At the PBE+D3(BJ) level, the (112̄0) surface of In₃Al₂AsSb₄ [R3m] (slab thickness = 6.7 Å) shows a computed band gap Eg of 0.2 eV.
According to DFT-LDA, the (110) surface of ZrTi₄N₅ (zirconium titanium nitride) [I4/mmm] (slab thickness = 8.5 Å) has a computed band gap Eg of 0.0 eV.
At the HSE06 hybrid DFT level, the (010) surface of Na3In2CoO6 [C2/m] (9.4 Å film) shows a computed band gap Eg of 2.8 eV.
According to GGA-PBE, a (112̄0) slab of titanium(II) oxide (thickness ≈ 8 Å, Sn substituted for the outermost Ti) has a computed band gap Eg of 0.0 eV.
According to r2SCAN meta-GGA, the (010) surface of Ni-Ag-Cu-Al compound NiAg₂Cu₂Al₅ [Cm] (slab thickness = 8.2 Å) has a computed band gap Eg of 0.0 eV.
At the HSE06@PBE level, the (010) surface of Ge₂N₂O [Cmc2₁] (slab thickness = 8.8 Å) shows a computed band gap Eg of 2.9 eV.
According to r2SCAN meta-GGA, the (110) surface of SrCaPBr [P4/mmm] (slab thickness = 12.3 Å) has a computed band gap Eg of 0.8 eV.
According to GGA-PBE, the (0001) surface of trimagnesium diphosphide [P3̄m1] (slab thickness = 13.0 Å) has a computed band gap Eg of 1.7 eV. When bulk Mg3P2 (Ia-3) is measured, the band gap is 1.6 eV (approximate value).
According to GLLB-SC, a (100) slab of silicon(IV) oxide (thickness ≈ 8 Å, Se substituted for the outermost O) has a computed band gap Eg of 5.9 eV.
At the GGA-PBE level, the (010) surface of SnGeTe2 [Cm] (6.4 Å film) shows a computed band gap Eg of 0.5 eV.
According to GGA-PBEsol, the (100) surface of VWMoSi₆ (vanadium tungsten molybdenum silicide) [Fmm2] (slab thickness = 9.0 Å) has a computed band gap Eg of 0.0 eV.
At the PBE+D3(BJ) level, diantimony trisulfide [C2/m] shows a computed band gap Eg of 0.8 eV. In the lab, Sb2S3 (Pnma) shows a band gap of 1.62 eV.
According to GGA-PBEsol, Al₃InN₄ (aluminum indium nitride) [P6₃mc] has a computed band gap Eg of 2.6 eV.
At the HSEsol level, the (112̄0) surface of 2H delafossite copper(I) gallium oxide (slab thickness = 4.5 Å) shows a computed band gap Eg of 2.0 eV. In experiments on bulk CuGaO2 (phase not stated), the optical gap is 3.6 eV (direct absorption edge, at F and L points).
At the GGA-PBE level, the (010) surface of PdNiSi₂ (palladium nickel silicide) [P2₁/m] (slab thickness = 6.8 Å) shows a computed band gap Eg of 0.0 eV.
At the PBE0@PBE level, rock-salt thallium monobromide shows a computed band gap Eg of 3.6 eV. In experiments on TlBr (CsCl type, Pm-3m), the band gap is 2.68 eV.